Relaxed structures from a DFT study of the reaction O-B(NMe2)2* + H2O → O-B(NMe2)(OH)* + HNMe2 (co-reactant's ligand exchange; following O-H* + B(NMe2)3 → O-B(NMe2)2* + HNMe2; the grafted B is bonded to one O of the surface) on α-cristobalite SiO2(101) with 4.9 single silanols per nm²

They can include metastable forms, forms that only their symmetry keeps from distorting, and reference structures, such as a clean host or a free molecule. Many lattices were held, and may come from another functional. Learned potentials proposed many of the starting structures, and made any amorphous part.

A slab (1 B, 4 C, 27 H, 2 N, 64 O and 32 Si atoms), relaxed in r2SCAN+rVV10 with the first 40 atoms held:
130
Lattice="12.8567 0 0 -2.0524 12.6918 0 0 0 25" pbc="T T F"
H 7.08 2.814 6
H 3.353 5.987 6
H -0.375 9.16 6
H 8.755 12.333 6
H 1.73 0.184 6.474
H 10.859 3.357 6.474
H 7.132 6.53 6.474
H 3.405 9.703 6.474
O 5.86 1.102 7.332
O 2.133 4.275 7.332
O 11.262 7.448 7.332
O 7.535 10.621 7.332
Si 6.589 2.542 7.355
Si 2.862 5.715 7.355
Si -0.866 8.888 7.355
Si 8.264 12.061 7.355
Si 2.254 0.294 7.843
O 9.266 0.518 7.774
Si 11.383 3.467 7.843
O 5.539 3.691 7.774
Si 7.656 6.64 7.843
O 1.812 6.864 7.774
Si 3.929 9.813 7.843
O 10.942 10.037 7.774
O 0 2.816 7.898
O 9.129 5.989 7.898
O 5.402 9.162 7.898
O 1.675 12.335 7.898
Si 5.232 0.017 8.345
O 2.383 1.84 8.29
Si 1.505 3.19 8.345
O 11.512 5.013 8.29
Si 10.634 6.363 8.345
O 7.785 8.186 8.29
Si 6.907 9.536 8.345
O 4.058 11.358 8.29
O 7.806 2.577 8.414
O 4.078 5.75 8.414
O 0.351 8.923 8.414
O 9.48 12.096 8.414
Si 9.108 1.721 8.847
Si 5.38 4.892 8.845
Si 10.774 11.237 8.849
O 10.409 2.676 8.866
O 6.68 5.852 8.866
Si 1.652 8.065 8.857
O 2.954 9.022 8.867
O -0.773 12.187 8.87
O 5.237 0.665 9.818
O 1.567 3.808 9.838
O 10.69 7.007 9.82
O 6.868 10.189 9.834
O 8.932 1.139 10.343
O 5.21 4.277 10.327
O 10.51 10.653 10.33
O 1.483 7.482 10.357
O 0.187 2.082 11.24
O 9.274 5.288 11.201
Si 4.626 0.386 11.281
Si 0.936 3.517 11.292
Si 10.042 6.713 11.261
O 5.531 8.499 11.302
Si 6.3 9.923 11.325
O 1.854 11.631 11.279
O -0.107 4.701 11.64
O 9.003 7.888 11.622
O 3.593 1.564 11.673
Si 5.736 4.489 11.841
Si 11.105 10.785 11.829
O 5.285 11.076 11.834
Si 9.484 1.333 11.852
Si 1.984 7.658 11.89
O -0.277 10.142 11.858
O 10.948 0.694 12.046
O 7.208 3.861 12.075
O 3.46 7.038 12.11
O 5.864 6.053 12.197
O 5.842 0.469 12.339
O 9.613 2.894 12.252
Si 8.749 4.254 12.337
O 2.09 9.214 12.31
Si 1.207 10.572 12.334
O -1.601 12.335 12.265
Si 12.493 1.032 12.351
O 2.077 3.534 12.444
O 11.208 6.717 12.382
Si 5.006 7.409 12.385
O 7.535 9.938 12.369
O 8.458 0.569 12.831
Si 3.43 2.717 12.804
O 4.701 3.718 12.811
Si -0.331 5.854 12.755
O 0.945 6.843 12.833
Si 8.812 9.033 12.753
O 10.122 9.979 12.834
Si 5.088 12.33 12.838
O -0.183 1.7 13.83
O 8.938 4.947 13.806
O 1.114 11.226 13.8
O 5.203 7.974 13.893
H 6.566 1.958 13.97
H 0.675 1.55 14.248
H 9.843 4.918 14.151
O -0.692 5.161 14.188
H 6.116 8.108 14.183
O 8.444 8.328 14.176
O 3.215 2.095 14.288
H 8.752 7.422 14.299
H -0.303 4.295 14.357
H 1.892 11.283 14.402
O 4.765 11.918 14.362
H 3.973 1.646 14.705
C 6.602 2.06 15.051
H 4.169 9.753 15.118
H 6.18 3.041 15.291
B 3.854 12.335 15.325
H 7.651 2.05 15.374
H 2.498 9.301 15.478
N 5.815 1.024 15.722
C 3.346 9.913 15.808
N 2.97 11.324 15.845
H 1.035 10.864 16.476
H 1.448 12.575 16.592
C 1.837 11.565 16.727
H 3.644 9.565 16.806
C 5.584 1.412 17.114
H 4.82 2.195 17.188
H 6.512 1.811 17.543
H 5.28 0.566 17.724
H 2.093 11.416 17.785

A slab (1 B, 4 C, 29 H, 2 N, 65 O and 32 Si atoms), relaxed in r2SCAN+rVV10 with the first 40 atoms held:
133
Lattice="12.8567 0 0 -2.0524 12.6918 0 0 0 25" pbc="T T F"
H 7.08 2.814 6
H 3.353 5.987 6
H -0.375 9.16 6
H 8.755 12.333 6
H 1.73 0.184 6.474
H 10.859 3.357 6.474
H 7.132 6.53 6.474
H 3.405 9.703 6.474
O 5.86 1.102 7.332
O 2.133 4.275 7.332
O 11.262 7.448 7.332
O 7.535 10.621 7.332
Si 6.589 2.542 7.355
Si 2.862 5.715 7.355
Si -0.866 8.888 7.355
Si 8.264 12.061 7.355
Si 2.254 0.294 7.843
O 9.266 0.518 7.774
Si 11.383 3.467 7.843
O 5.539 3.691 7.774
Si 7.656 6.64 7.843
O 1.812 6.864 7.774
Si 3.929 9.813 7.843
O 10.942 10.037 7.774
O 0 2.816 7.898
O 9.129 5.989 7.898
O 5.402 9.162 7.898
O 1.675 12.335 7.898
Si 5.232 0.017 8.345
O 2.383 1.84 8.29
Si 1.505 3.19 8.345
O 11.512 5.013 8.29
Si 10.634 6.363 8.345
O 7.785 8.186 8.29
Si 6.907 9.536 8.345
O 4.058 11.358 8.29
O 7.806 2.577 8.414
O 4.078 5.75 8.414
O 0.351 8.923 8.414
O 9.48 12.096 8.414
Si 9.104 1.721 8.846
Si 5.381 4.89 8.846
Si 10.777 11.238 8.849
O 10.41 2.671 8.868
O 6.679 5.852 8.865
Si 1.652 8.065 8.859
O 2.953 9.023 8.866
O -0.772 12.188 8.871
O 5.205 0.653 9.826
O 1.572 3.815 9.832
O 10.695 7.007 9.821
O 6.897 10.192 9.827
O 8.881 1.146 10.336
O 5.223 4.262 10.322
O 10.541 10.66 10.339
O 1.486 7.499 10.367
O 0.189 2.104 11.245
O 9.295 5.284 11.208
Si 4.642 0.418 11.318
Si 0.95 3.533 11.29
Si 10.053 6.713 11.265
O 5.514 8.516 11.269
Si 6.299 9.93 11.304
O 1.867 11.66 11.387
O -0.102 4.717 11.622
O 9.015 7.893 11.621
O 3.602 1.583 11.731
Si 9.473 1.318 11.831
Si 5.754 4.497 11.833
Si 11.097 10.81 11.849
O 5.289 11.103 11.761
O 10.942 0.665 11.921
Si 1.991 7.657 11.902
O -0.279 10.179 11.949
O 7.224 3.866 12.077
O 5.892 6.072 12.138
O 3.47 7.046 12.114
O 9.622 2.875 12.245
O 5.893 0.518 12.33
Si 12.454 1.052 12.328
Si 8.768 4.243 12.34
O 2.087 9.211 12.346
O -1.615 12.359 12.296
O 2.097 3.572 12.429
O 11.219 6.727 12.388
Si 5.023 7.414 12.355
O 7.514 9.925 12.372
Si 1.219 10.572 12.397
Si 8.804 9.034 12.75
O 8.488 0.543 12.844
Si 3.449 2.766 12.843
O 4.714 3.771 12.82
Si -0.324 5.852 12.754
O 0.953 6.842 12.845
O 10.1 10.002 12.84
Si 5.103 12.321 12.812
O 12.563 1.726 13.802
O 8.97 4.931 13.809
O 5.253 7.966 13.863
O 1.157 11.177 13.91
H 9.88 4.906 14.143
H 6.172 8.095 14.14
H 6.603 1.812 14.237
O -0.681 5.133 14.175
O 8.447 8.322 14.173
H -0.328 4.243 14.3
H 8.759 7.416 14.29
O 4.76 11.784 14.285
H 0.267 1.206 14.414
O 3.388 2.221 14.355
H 1.967 11.21 14.499
H 2.714 1.579 14.641
H 0.002 12.235 14.647
H 4.115 9.559 14.986
O 1.584 0.263 15.136
C 6.753 1.896 15.311
B 4.033 12.155 15.41
H 7.82 2.066 15.511
H 2.481 9.163 15.538
H 6.195 2.784 15.632
C 3.387 9.735 15.773
N 3.076 11.16 15.873
N 6.245 0.73 16.018
H -0.503 12.672 16.055
H 3.788 9.352 16.721
H 1.174 10.836 16.67
C 2.074 11.425 16.891
H 1.813 12.484 16.897
C 6.1 0.989 17.437
H 5.274 1.681 17.648
H 7.019 1.452 17.819
H 2.406 11.136 17.898
H 5.945 0.068 17.996

A slab (1 B, 4 C, 29 H, 2 N, 65 O and 32 Si atoms), relaxed in r2SCAN+rVV10 with the first 40 atoms held:
133
Lattice="12.8567 0 0 -2.0524 12.6918 0 0 0 25" pbc="T T F"
H 7.08 2.814 6
H 3.353 5.987 6
H -0.375 9.16 6
H 8.755 12.333 6
H 1.73 0.184 6.474
H 10.859 3.357 6.474
H 7.132 6.53 6.474
H 3.405 9.703 6.474
O 5.86 1.102 7.332
O 2.133 4.275 7.332
O 11.262 7.448 7.332
O 7.535 10.621 7.332
Si 6.589 2.542 7.355
Si 2.862 5.715 7.355
Si -0.866 8.888 7.355
Si 8.264 12.061 7.355
Si 2.254 0.294 7.843
O 9.266 0.518 7.774
Si 11.383 3.467 7.843
O 5.539 3.691 7.774
Si 7.656 6.64 7.843
O 1.812 6.864 7.774
Si 3.929 9.813 7.843
O 10.942 10.037 7.774
O 0 2.816 7.898
O 9.129 5.989 7.898
O 5.402 9.162 7.898
O 1.675 12.335 7.898
Si 5.232 0.017 8.345
O 2.383 1.84 8.29
Si 1.505 3.19 8.345
O 11.512 5.013 8.29
Si 10.634 6.363 8.345
O 7.785 8.186 8.29
Si 6.907 9.536 8.345
O 4.058 11.358 8.29
O 7.806 2.577 8.414
O 4.078 5.75 8.414
O 0.351 8.923 8.414
O 9.48 12.096 8.414
Si 5.38 4.893 8.848
Si 9.109 1.721 8.851
O 10.41 2.678 8.864
O 6.68 5.852 8.864
Si 1.649 8.065 8.854
O 2.953 9.019 8.867
Si 10.775 11.237 8.851
O -0.773 12.187 8.869
O 5.24 0.616 9.839
O 1.556 3.821 9.832
O 10.677 7.026 9.813
O 6.897 10.177 9.831
O 5.21 4.303 10.341
O 1.447 7.481 10.347
O 10.519 10.662 10.337
O 8.942 1.157 10.353
O 0.149 2.115 11.232
O 9.202 5.358 11.186
Si 10 6.765 11.246
Si 4.618 0.426 11.312
Si 0.902 3.549 11.278
O 5.432 8.592 11.316
Si 6.257 9.988 11.3
O 1.794 11.703 11.425
O 3.611 1.66 11.597
O -0.145 4.736 11.608
O 8.979 7.963 11.592
O 5.297 11.23 11.67
Si 9.453 1.401 11.872
Si 5.703 4.554 11.863
Si 1.929 7.673 11.882
O -0.323 10.161 11.944
Si 11.069 10.82 11.852
O 10.912 0.76 12.116
O 7.17 3.937 12.13
O 3.401 7.046 12.1
O 9.589 2.974 12.223
O 5.823 6.132 12.186
Si 8.718 4.326 12.343
O 2.051 9.229 12.29
O -1.639 12.377 12.264
O 5.809 0.532 12.398
Si 12.469 1.081 12.366
O 2.038 3.574 12.436
O 11.158 6.746 12.376
Si 4.931 7.468 12.372
O 7.451 9.967 12.395
Si 1.164 10.582 12.423
Si -0.384 5.875 12.736
Si 8.752 9.079 12.746
Si 3.405 2.768 12.763
O 4.646 3.805 12.829
O 0.889 6.867 12.83
O 10.044 10.048 12.843
Si 5.077 12.374 12.805
O 8.401 0.682 12.853
O -0.157 1.763 13.833
O 8.954 5.031 13.799
O 5.084 8.034 13.896
O 1.087 11.075 13.949
H 9.868 4.995 14.123
H 0.735 1.666 14.193
O 3.178 2.044 14.202
O -0.745 5.158 14.158
H 5.999 8.171 14.179
O 8.397 8.34 14.157
O 4.868 11.697 14.232
H -0.393 4.269 14.293
H 8.699 7.427 14.252
H 1.791 11.612 14.385
H 3.858 1.4 14.461
H 3.76 9.802 15.144
O 2.861 12.483 15.284
B 4.224 11.955 15.479
H 6.855 12.195 15.639
H 8.6 1.237 15.74
H 6.054 9.932 15.702
N 4.01 10.316 15.993
H 4.534 0.082 16.119
C 8.458 0.276 16.263
C 5.296 9.764 16.466
N 5.005 12.675 16.514
H 1.988 10.382 16.569
H 5.2 8.694 16.664
H 6.329 1.981 16.774
C 2.955 10.127 17.001
H 9.016 0.328 17.207
C 6.445 1.023 17.312
H 2.933 9.092 17.351
H 5.58 10.3 17.371
H 5.457 0.727 17.686
H 3.172 10.783 17.849
H 7.055 1.223 18.202

A slab (1 B, 4 C, 29 H, 2 N, 65 O and 32 Si atoms), relaxed in r2SCAN+rVV10 with the first 40 atoms held:
133
Lattice="12.8567 0 0 -2.0524 12.6918 0 0 0 25" pbc="T T F"
H 7.08 2.814 6
H 3.353 5.987 6
H -0.375 9.16 6
H 8.755 12.333 6
H 1.73 0.184 6.474
H 10.859 3.357 6.474
H 7.132 6.53 6.474
H 3.405 9.703 6.474
O 5.86 1.102 7.332
O 2.133 4.275 7.332
O 11.262 7.448 7.332
O 7.535 10.621 7.332
Si 6.589 2.542 7.355
Si 2.862 5.715 7.355
Si -0.866 8.888 7.355
Si 8.264 12.061 7.355
Si 2.254 0.294 7.843
O 9.266 0.518 7.774
Si 11.383 3.467 7.843
O 5.539 3.691 7.774
Si 7.656 6.64 7.843
O 1.812 6.864 7.774
Si 3.929 9.813 7.843
O 10.942 10.037 7.774
O 0 2.816 7.898
O 9.129 5.989 7.898
O 5.402 9.162 7.898
O 1.675 12.335 7.898
Si 5.232 0.017 8.345
O 2.383 1.84 8.29
Si 1.505 3.19 8.345
O 11.512 5.013 8.29
Si 10.634 6.363 8.345
O 7.785 8.186 8.29
Si 6.907 9.536 8.345
O 4.058 11.358 8.29
O 7.806 2.577 8.414
O 4.078 5.75 8.414
O 0.351 8.923 8.414
O 9.48 12.096 8.414
Si 9.101 1.721 8.841
Si 5.38 4.889 8.843
O 10.412 2.668 8.868
O 6.679 5.85 8.864
Si 1.654 8.065 8.854
O 2.954 9.024 8.866
Si 10.776 11.238 8.852
O -0.774 12.19 8.87
O 5.221 0.656 9.827
O 1.573 3.806 9.837
O 10.705 6.985 9.833
O 6.892 10.201 9.825
O 8.851 1.15 10.326
O 5.207 4.254 10.313
O 10.544 10.667 10.346
O 1.499 7.475 10.353
O 9.345 5.212 11.203
Si 4.678 0.398 11.326
O 0.253 2.068 11.285
Si 0.997 3.509 11.309
Si 10.082 6.65 11.278
O 5.581 8.468 11.251
Si 6.329 9.899 11.31
O 1.901 11.642 11.356
O -0.077 4.669 11.664
O 9.032 7.809 11.661
O 10.96 0.622 11.798
Si 9.486 1.271 11.803
O 3.641 1.557 11.759
Si 5.778 4.459 11.812
O 5.298 11.028 11.824
Si 2.046 7.648 11.87
O -0.241 10.166 11.898
Si -1.731 10.771 11.853
O 7.246 3.8 11.99
O 5.948 6.029 12.128
O 3.52 7.021 12.068
O 5.934 0.475 12.336
Si 12.444 0.999 12.298
O 9.649 2.815 12.28
Si 8.774 4.178 12.317
Si 5.076 7.371 12.335
O 2.134 9.199 12.299
O 7.573 9.898 12.344
O 2.148 3.56 12.435
O 11.246 6.642 12.407
Si 1.256 10.558 12.375
O -1.629 12.314 12.353
O 8.542 0.464 12.822
O 4.754 3.751 12.822
Si -0.254 5.84 12.765
O 1.017 6.83 12.828
Si 8.834 8.986 12.756
O 10.155 9.919 12.831
Si 5.129 12.275 12.846
Si 3.492 2.739 12.876
O 12.457 1.588 13.824
O 8.898 4.877 13.791
O 5.286 7.92 13.845
O 1.186 11.138 13.879
H 12.228 2.514 13.961
H 6.199 8.043 14.142
H 9.749 4.782 14.234
O -0.512 5.15 14.229
O 8.446 8.312 14.19
H 8.757 7.411 14.334
O 3.42 2.234 14.388
O 4.829 11.818 14.353
H 7.378 1.571 14.474
H 1.987 11.161 14.499
H 2.778 1.536 14.7
H 0.019 12.307 14.702
H 0.231 5.14 14.839
H 0.912 0.644 14.871
H 6.041 2.628 14.966
H 4.275 9.631 14.954
O 1.772 0.38 15.231
C 6.776 1.895 15.318
H 2.659 9.087 15.421
B 3.986 12.178 15.41
C 3.499 9.732 15.705
N 3.052 11.124 15.804
N 6.115 0.776 15.974
H 7.449 2.396 16.026
H 1.223 10.507 16.592
H 3.887 9.376 16.669
C 1.998 11.25 16.808
H 1.528 12.229 16.768
H 4.54 1.788 16.972
C 5.459 1.228 17.19
H 6.138 1.9 17.727
H 2.367 11.056 17.824
H 5.23 0.401 17.855

A slab (1 B, 4 C, 29 H, 2 N, 65 O and 32 Si atoms), relaxed in r2SCAN+rVV10 with the first 40 atoms held:
133
Lattice="12.8567 0 0 -2.0524 12.6918 0 0 0 25" pbc="T T F"
H 7.08 2.814 6
H 3.353 5.987 6
H -0.375 9.16 6
H 8.755 12.333 6
H 1.73 0.184 6.474
H 10.859 3.357 6.474
H 7.132 6.53 6.474
H 3.405 9.703 6.474
O 5.86 1.102 7.332
O 2.133 4.275 7.332
O 11.262 7.448 7.332
O 7.535 10.621 7.332
Si 6.589 2.542 7.355
Si 2.862 5.715 7.355
Si -0.866 8.888 7.355
Si 8.264 12.061 7.355
Si 2.254 0.294 7.843
O 9.266 0.518 7.774
Si 11.383 3.467 7.843
O 5.539 3.691 7.774
Si 7.656 6.64 7.843
O 1.812 6.864 7.774
Si 3.929 9.813 7.843
O 10.942 10.037 7.774
O 0 2.816 7.898
O 9.129 5.989 7.898
O 5.402 9.162 7.898
O 1.675 12.335 7.898
Si 5.232 0.017 8.345
O 2.383 1.84 8.29
Si 1.505 3.19 8.345
O 11.512 5.013 8.29
Si 10.634 6.363 8.345
O 7.785 8.186 8.29
Si 6.907 9.536 8.345
O 4.058 11.358 8.29
O 7.806 2.577 8.414
O 4.078 5.75 8.414
O 0.351 8.923 8.414
O 9.48 12.096 8.414
Si 9.112 1.724 8.844
Si 10.771 11.235 8.849
O 10.41 2.681 8.864
Si 5.378 4.891 8.85
O 6.679 5.849 8.865
Si 1.652 8.065 8.86
O 2.954 9.023 8.865
O -0.774 12.183 8.87
O 1.538 3.833 9.822
O 10.702 7.018 9.812
O 6.899 10.181 9.832
O 5.247 0.61 9.854
O 8.957 1.153 10.344
O 5.199 4.283 10.336
O 10.473 10.658 10.326
O 1.481 7.493 10.363
O 0.158 2.113 11.242
O 9.21 5.345 11.169
Si 10.011 6.751 11.234
Si 4.614 0.389 11.325
Si 0.892 3.558 11.269
O 5.462 8.54 11.277
Si 6.277 9.938 11.3
O 1.766 11.675 11.36
O 8.984 7.952 11.548
O -0.162 4.736 11.608
O 3.623 1.619 11.668
O 5.3 11.152 11.723
Si 11.043 10.802 11.832
Si 9.463 1.404 11.859
Si 5.697 4.521 11.859
Si 1.939 7.689 11.909
O -0.353 10.128 11.864
O 10.914 0.763 12.136
O 7.173 3.911 12.106
O 9.592 2.971 12.228
O 5.817 6.095 12.179
O 3.418 7.092 12.166
O -1.652 12.357 12.246
Si 8.714 4.321 12.327
O 2.015 9.247 12.326
Si 12.48 1.073 12.374
O 2.057 3.612 12.387
O 11.152 6.743 12.381
Si 4.973 7.456 12.387
O 7.465 9.927 12.398
Si 1.108 10.59 12.378
O 5.78 0.399 12.455
Si -0.385 5.876 12.74
Si 8.767 9.033 12.732
O 8.379 0.684 12.808
Si 3.381 2.771 12.789
O 4.66 3.764 12.841
O 0.891 6.862 12.83
O 10.043 10.022 12.845
Si 5.107 12.323 12.82
O -0.13 1.736 13.843
O 8.935 5.044 13.779
O 5.229 8.042 13.878
O 0.922 11.171 13.863
H 9.843 5 14.118
H 6.154 8.148 14.145
O 8.433 8.24 14.117
H 0.785 1.708 14.165
O 3.024 2.14 14.236
O -0.754 5.164 14.161
H 8.689 7.307 14.155
H -0.366 4.297 14.33
H 1.556 11.745 14.333
O 4.916 11.776 14.329
H 3.237 9.929 14.543
H 8.394 11.907 14.606
H 3.652 1.518 14.652
H 9.164 0.374 14.999
H 3.442 12.546 14.977
O 4.615 0.151 15.297
B 5.432 11.051 15.434
C 7.681 12.223 15.381
C 3.294 9.71 15.606
H 3.337 8.619 15.71
N 6.801 11.138 15.779
H 8.435 9.863 16.063
H 2.37 10.058 16.088
N 4.469 10.326 16.194
H 2.531 12.572 16.221
H 8.263 12.565 16.246
H 6.902 9.226 16.649
C 7.499 10.133 16.56
C 4.628 9.989 17.593
H 7.746 10.496 17.569
H 4.844 8.922 17.747
H 5.426 10.576 18.044
H 3.698 10.208 18.134

A slab (1 B, 4 C, 29 H, 2 N, 65 O and 32 Si atoms), relaxed in r2SCAN+rVV10 with the first 40 atoms held:
133
Lattice="12.8567 0 0 -2.0524 12.6918 0 0 0 25" pbc="T T F"
H 7.08 2.814 6
H 3.353 5.987 6
H -0.375 9.16 6
H 8.755 12.333 6
H 1.73 0.184 6.474
H 10.859 3.357 6.474
H 7.132 6.53 6.474
H 3.405 9.703 6.474
O 5.86 1.102 7.332
O 2.133 4.275 7.332
O 11.262 7.448 7.332
O 7.535 10.621 7.332
Si 6.589 2.542 7.355
Si 2.862 5.715 7.355
Si -0.866 8.888 7.355
Si 8.264 12.061 7.355
Si 2.254 0.294 7.843
O 9.266 0.518 7.774
Si 11.383 3.467 7.843
O 5.539 3.691 7.774
Si 7.656 6.64 7.843
O 1.812 6.864 7.774
Si 3.929 9.813 7.843
O 10.942 10.037 7.774
O 0 2.816 7.898
O 9.129 5.989 7.898
O 5.402 9.162 7.898
O 1.675 12.335 7.898
Si 5.232 0.017 8.345
O 2.383 1.84 8.29
Si 1.505 3.19 8.345
O 11.512 5.013 8.29
Si 10.634 6.363 8.345
O 7.785 8.186 8.29
Si 6.907 9.536 8.345
O 4.058 11.358 8.29
O 7.806 2.577 8.414
O 4.078 5.75 8.414
O 0.351 8.923 8.414
O 9.48 12.096 8.414
Si 9.113 1.723 8.845
Si 10.772 11.237 8.847
O 10.409 2.683 8.863
Si 5.378 4.89 8.853
O 6.679 5.849 8.864
Si 1.651 8.063 8.853
O 2.951 9.024 8.868
O -0.771 12.182 8.871
O 1.541 3.85 9.812
O 10.703 7.021 9.811
O 6.891 10.183 9.833
O 5.226 0.602 9.856
O 8.976 1.147 10.343
O 5.204 4.28 10.338
O 1.469 7.473 10.348
O 10.487 10.659 10.327
O 0.224 2.1 11.241
O 9.228 5.341 11.172
Si 10.024 6.748 11.239
Si 0.92 3.564 11.266
O 5.482 8.541 11.293
Si 6.287 9.945 11.314
Si 4.639 0.421 11.351
O 1.783 11.704 11.443
O -0.163 4.716 11.612
O 9.001 7.947 11.566
O 3.638 1.639 11.693
Si 11.059 10.801 11.829
O 5.307 11.147 11.763
Si 9.503 1.395 11.854
Si 5.72 4.513 11.858
Si 1.96 7.641 11.882
O -0.333 10.117 11.867
O 10.967 0.769 12.115
O 7.196 3.894 12.087
O 3.439 7.046 12.107
O 9.622 2.964 12.218
O 5.856 6.09 12.167
Si 8.733 4.306 12.323
O 2.039 9.205 12.301
O -1.61 12.347 12.256
O 5.84 0.453 12.43
Si 12.529 1.074 12.375
O 2.093 3.662 12.366
O 11.175 6.742 12.377
Si 4.985 7.433 12.373
O 7.491 9.931 12.396
Si 1.144 10.545 12.353
Si -0.374 5.86 12.74
Si 8.785 9.035 12.746
O 8.442 0.661 12.81
Si 3.393 2.799 12.812
O 0.914 6.838 12.825
O 10.072 10.018 12.849
Si 5.133 12.344 12.845
O 4.689 3.774 12.855
O -0.08 1.736 13.842
O 8.944 5.02 13.779
O 5.164 7.996 13.881
O 1.082 11.114 13.89
H 9.847 4.971 14.13
O 8.466 8.259 14.14
H 0.842 1.757 14.15
O 2.991 2.195 14.249
O -0.745 5.17 14.17
H 8.691 7.318 14.175
H 6.061 8.164 14.197
H -0.326 4.326 14.376
O 4.919 11.844 14.359
H 3.36 9.975 14.612
H 0.791 10.482 14.555
H 3.62 1.578 14.72
H 8.349 12.647 14.808
H 1.994 12.314 14.883
H 5.404 0.227 15.194
H 8.88 0.776 15.203
O 4.462 0.348 15.384
B 5.537 11.174 15.439
C 9.594 0.031 15.549
C 3.462 9.762 15.673
H 3.414 8.675 15.802
N 6.892 11.446 15.775
H 8.713 10.419 15.87
H 2.616 10.212 16.218
N 4.718 10.278 16.173
C 7.771 10.498 16.428
H 10.041 0.394 16.486
H 7.324 9.505 16.455
H 8.022 10.804 17.455
C 4.953 9.915 17.554
H 5.181 8.846 17.67
H 5.772 10.496 17.974
H 4.054 10.125 18.15

A slab (1 B, 4 C, 29 H, 2 N, 65 O and 32 Si atoms), relaxed in r2SCAN+rVV10 with the first 40 atoms held:
133
Lattice="12.8567 0 0 -2.0524 12.6918 0 0 0 25" pbc="T T F"
H 7.08 2.814 6
H 3.353 5.987 6
H -0.375 9.16 6
H 8.755 12.333 6
H 1.73 0.184 6.474
H 10.859 3.357 6.474
H 7.132 6.53 6.474
H 3.405 9.703 6.474
O 5.86 1.102 7.332
O 2.133 4.275 7.332
O 11.262 7.448 7.332
O 7.535 10.621 7.332
Si 6.589 2.542 7.355
Si 2.862 5.715 7.355
Si -0.866 8.888 7.355
Si 8.264 12.061 7.355
Si 2.254 0.294 7.843
O 9.266 0.518 7.774
Si 11.383 3.467 7.843
O 5.539 3.691 7.774
Si 7.656 6.64 7.843
O 1.812 6.864 7.774
Si 3.929 9.813 7.843
O 10.942 10.037 7.774
O 0 2.816 7.898
O 9.129 5.989 7.898
O 5.402 9.162 7.898
O 1.675 12.335 7.898
Si 5.232 0.017 8.345
O 2.383 1.84 8.29
Si 1.505 3.19 8.345
O 11.512 5.013 8.29
Si 10.634 6.363 8.345
O 7.785 8.186 8.29
Si 6.907 9.536 8.345
O 4.058 11.358 8.29
O 7.806 2.577 8.414
O 4.078 5.75 8.414
O 0.351 8.923 8.414
O 9.48 12.096 8.414
Si 9.104 1.72 8.846
Si 5.381 4.89 8.845
Si 10.777 11.239 8.849
O 10.41 2.671 8.867
O 6.679 5.853 8.865
Si 1.653 8.065 8.858
O 2.954 9.024 8.867
O -0.772 12.189 8.871
O 5.205 0.655 9.826
O 1.571 3.815 9.832
O 10.692 7.007 9.821
O 6.897 10.193 9.827
O 8.883 1.139 10.334
O 5.223 4.26 10.321
O 10.544 10.659 10.339
O 1.488 7.499 10.366
O 9.297 5.286 11.215
Si 4.646 0.42 11.319
O 0.188 2.109 11.252
Si 0.952 3.536 11.293
Si 10.055 6.715 11.268
O 5.519 8.516 11.272
Si 6.301 9.931 11.305
O 1.873 11.662 11.387
O -0.096 4.723 11.626
O 9.017 7.894 11.629
O 3.605 1.583 11.733
Si 9.48 1.315 11.828
Si 5.759 4.494 11.83
Si 11.105 10.81 11.847
O 5.291 11.103 11.763
O 10.947 0.66 11.921
Si 1.998 7.659 11.899
O -0.272 10.178 11.944
O 7.228 3.861 12.071
O 5.899 6.07 12.133
O 3.475 7.043 12.109
O 9.63 2.873 12.234
O 5.9 0.521 12.328
Si 12.458 1.049 12.33
Si 8.771 4.237 12.339
O 2.098 9.214 12.339
O -1.604 12.36 12.29
O 2.102 3.575 12.428
O 11.224 6.732 12.388
Si 5.029 7.41 12.353
O 7.519 9.931 12.37
Si 1.227 10.572 12.395
O 8.494 0.543 12.843
Si 3.453 2.768 12.843
O 4.718 3.772 12.819
Si -0.319 5.859 12.755
O 0.959 6.848 12.844
Si 8.807 9.042 12.752
O 10.108 10.004 12.839
Si 5.108 12.323 12.812
O 12.567 1.714 13.808
O 8.97 4.911 13.814
O 5.257 7.957 13.863
O 1.163 11.171 13.909
H 6.175 8.085 14.143
H 6.663 1.792 14.241
H 9.878 4.881 14.151
O -0.677 5.149 14.181
O 8.446 8.343 14.182
H -0.293 4.276 14.33
H 8.786 7.452 14.323
O 4.766 11.792 14.287
H 0.271 1.194 14.418
O 3.392 2.227 14.357
H 1.974 11.202 14.499
H 2.722 1.581 14.643
H 0.015 12.235 14.648
H 4.127 9.567 14.963
O 1.601 0.261 15.142
C 6.737 1.905 15.32
B 4.035 12.157 15.412
H 2.504 9.151 15.532
H 7.781 2.124 15.583
H 6.123 2.773 15.584
C 3.407 9.731 15.759
N 3.083 11.153 15.869
N 6.238 0.731 16.02
H -0.477 12.667 16.06
H 3.825 9.348 16.7
H 1.186 10.801 16.665
C 2.077 11.402 16.889
H 1.803 12.457 16.897
C 6.058 0.997 17.434
H 5.207 1.667 17.626
H 6.956 1.49 17.828
H 2.413 11.115 17.894
H 5.92 0.076 17.998
